Calculated properties

Task: estimate the DFT-LDA result for Al2H2FBr3 [P3m1].
Answer: reciprocal of the direction-averaged inverse hole effective mass 1.429 mₑ